DFT results

r2SCAN meta-GGA gives F at a vacancy trap on the Si sublattice of TiSi in Pnma, no. 62 (F uptake from HF with H₂ evolution, at a site bordered by 3 Ti, counting the cost of creating the vacancy by moving one Si to its elemental phase) (remark: not checked against measurements) a heat of solution without zero-point correction of 1.51 eV and a ZPE-corrected solution energy of 1.45 eV. PBEsol on r²SCAN geometries predicts that an extra barium atom in fluorosilicate glass (SiOF) with F content of 7% (charge state 0, ground-state site in each structural model, averaged over models) (remark: not checked against measurements; the glass is a bond-switching model) has a heat of solution relative to bulk Ba of -0.86 eV and a solution energy relative to an isolated Ba atom of -2.98 eV. r2SCAN meta-GGA gives Co at an interstitial site (Coᵢ) in TiTaN₂ in I4₁/amd, no. 141 (chemically ordered alloy) (remark: not checked against measurements) a heat of solution of Co from bulk cobalt of 5.49 eV. RPBE on r²SCAN geometries gives a Cu-on-Ta substitution (CuTa) in Ta₄N₃ in I4/mmm, no. 139 (ordered alloy, lowest-energy inequivalent site) (remark: not checked against measurements) a solution energy of Cu relative to bulk Cu and bulk Ta of 1.51 eV.